Computed values

HSE06 run on iron(II) pyrophosphate (010) surface [No. 12], 4.0 Å thin film finished: highest spin magnetic moment among all atomic sites = 3.558 μ_B
PBEsol run on europium diiodide [No. 14] finished: highest spin magnetic moment among all atomic sites = 6.939 μ_B
r2SCAN+rVV10 run on MgMnC2O6 [No. 148] finished: highest spin magnetic moment among all atomic sites = 4.442 μ_B
r2SCAN run on Ba3NiGe2O8 [No. 164], Al_Ge defect, 1 out of 4 finished: highest spin magnetic moment among all atomic sites = 1.955 μ_B
rVV10 run on BaH5O3Br [No. 129], N_O defect (1-fold site), 1 out of 12 (remark: doubtful: the result may have an error that comes from the set-up or the analysis) finished: highest spin magnetic moment among all atomic sites = 0.142 μ_B
r2SCAN run on La2CoNiO5 [No. 2] finished: highest spin magnetic moment among all atomic sites = 2.465 μ_B
HSE06 run on GdVO3 (001) surface [No. 62], 5.3 Å thin film (remark: not the ground state) finished: highest spin magnetic moment among all atomic sites = 6.951 μ_B
r2SCAN run on double perovskite Ca2FeSbO6 (remark: not the ground state) finished: highest spin magnetic moment among all atomic sites = 4.070 μ_B
PBEsol run on Rb2VF2Cl4 (110) surface [No. 12], 22.4 Å thin film finished: highest spin magnetic moment among all atomic sites = 0.763 μ_B
PBEsol run on Cu2NiO3 (010) surface [No. 59], 4.7 Å thin film (remark: not the ground state; doubtful) finished: highest spin magnetic moment among all atomic sites = 0.151 μ_B
HSE12s run on MgSnFeF6 [C2], (100) surface, 10.5 Å film finished: highest spin magnetic moment among all atomic sites = 3.597 μ_B
HSE06 run on KEuSiS4 [No. 11], Al_Si defect, 1 out of 4 finished: highest spin magnetic moment among all atomic sites = 6.612 μ_B
BEEF-vdW run on Mn2CoAl [No. 216] (remark: doubtful: the moment doesn't fit the electron count, so bands are partly filled on this k-mesh) finished: highest spin magnetic moment among all atomic sites = 3.179 μ_B
HSE06 run on UTi2O6 [C2/m], (110) surface, 3.4 Å film finished: highest spin magnetic moment among all atomic sites = 1.601 μ_B
HSE06 run on Fe6Co5Ni [P-3m1], (10-10) surface, 6.9 Å film (remark: doubtful: the result may have an error that comes from the set-up or the analysis) finished: highest spin magnetic moment among all atomic sites = 3.384 μ_B
r2SCAN run on FrVTe2 [No. 15] finished: highest spin magnetic moment among all atomic sites = 2.097 μ_B